First-principles data

At the r2SCAN level, Ca$_2$Pt$_4$Ge$_3$Si in P$\bar{4}$m2, no. 115 shows an average Ca Bader charge of 1.45 e, an average Pt Bader charge of -1.21 e, an average Ge Bader charge of 0.36 e and an average Si Bader charge of 0.85 e.
According to r2SCAN, SrZnHf$_2$N$_4$ (strontium zinc hafnium nitride) in Cmcm, no. 63 has an average Sr Bader charge of 1.49 e, an average Zn Bader charge of 0.95 e, an average Hf Bader charge of 2.39 e and an average N Bader charge of -1.81 e.
At the r2SCAN level, intermetallic Sc$_2$Pd$_3$Au$_3$ in R32, no. 155 shows an average Sc Bader charge of 1.70 e, an average Pd Bader charge of -0.51 e and an average Au Bader charge of -0.62 e.
According to r2SCAN+rVV10, TiNb$_4$Te$_8$ (titanium niobium telluride) in P6$_3$/mmc, no. 194 has an average Ti Bader charge of 1.38 e, an average Nb Bader charge of 1.12 e and an average Te Bader charge of -0.73 e.